Computed values

hexagonal ordered MgS0.25Se0.75 (11-20) surface [#187], 4.5 Å film by HSE06@PBE → computed E_gap 3.48 eV
La3Sc [P63/mmc], (0001) surface, 14.2 Å film by DFT-LDA → average nearest-neighbour interatomic distance 3.365 Å, z_max − z_min of the slab's atomic positions 11.28 Å, minimum interatomic distance 3.347 Å
1T-LiTiS2 (10-10) surface [#164], 14.7 Å film by GGA-PBEsol → surface formation energy 0.72 J m⁻²
trigonal FeCoNi [#156] by EAM (force field) (remark: without LO-TO splitting) → ω_max(Γ) 266 1/cm